First-principles data

* HgCoZr in P-62m: r²SCAN (remark: doubtful: the cell isn't fully relaxed) electronic density of states near the Fermi level (within about 0.4 eV) 0.898 states/eV per atom, spin polarization near the Fermi level -24.67 %, maximum phonon frequency at Γ (simulation cell) 292.8 cm^-1, maximum spin magnetic moment on a single atom 1.615 μB
* ordered Al0.25In0.75S in Pm: PET-MAD-S 1.6 (machine-learned potential) (remark: doubtful: it relaxed to a cell whose proportions differ from the given one's by over 8%) polycrystalline transverse sound velocity 1.928 km/s, Debye temperature ΘD from the average sound velocity 219.0 K
* In2Pt3 in P63/mmc, Ni-on-Pt substitution, site fraction 1/24: HSE electronic density of states near the Fermi level (within about 0.4 eV) 0.161 states/eV per atom
* ScAl5N6 in P31m: MACE-MPA-0 (machine-learned potential) (remark: without LO-TO splitting) highest Γ-point phonon frequency 746 cm^-1
* Ga3CoFe2Zr3 in P-6: MACE-MPA-0 (machine-learned potential) B0 133 GPa
* (11-20)-oriented TlRuF6 surface in R-3m, thickness t = 11.5 Å: optPBE-vdW (remark: doubtful: it includes the strain energy of another functional's geometry) specific surface energy 0.2 J/m2
* PbSrBaGe in C2: GGA-PBEsol volume 34 A^3/atom
* RuSrO3 in C2221, neutral Sr monovacancy (10-fold site), simulation box of 40 atoms: r²SCAN electronic density of states near the Fermi level (within about 0.4 eV) 0.574 states/eV per atom
* Al2In4P3As3 in Pmm2, Sn-on-P substitution (site 2 of 3), site fraction 1/6: LDA (remark: doubtful: it includes the strain energy of another functional's geometry) substitutional energy 1.9 eV
* Ag8Sn in I4/mmm, (001) surface, 8.1 Å film: HISS (remark: doubtful) electronic density of states near the Fermi level (within about 0.2 eV) 0.176 states/eV per atom
* Ni2SnSb in P-6m2, (11-20) surface, 3.9 Å film: PBEsol+DMFT largest screened d-shell local moment in the paramagnetic phase 0.030 μB, highest instantaneous on-site magnetic moment of the d electrons 0.975 μB, quasi-particle mass in units of the bare band mass 1.197
* (11-20)-oriented Zn4Pd2Pt3 surface in P-3m1, thickness t = 4.3 Å: GGA-PBEsol specific surface energy 1.6 J/m2
* NdAsO4 in I41/a: GGA-PBEsol magnetic moment 0.5 μB per atom
* AgBC4N4 in P-43m, Al-on-N substitution, site fraction 1/16: r²SCAN total spin moment per cell 2 μB, maximum spin magnetic moment on a single atom 0.786 μB
* (001)-oriented SnAuSb surface in Pbca, thickness t = 13.1 Å: r²SCAN specific surface energy 0.5 J/m2
* HfZnN2 in P3m1, C-on-N substitution (6-fold site), site fraction 1/18: HSE (remark: doubtful: it includes the strain energy of another functional's geometry) substitutional energy 3.6 eV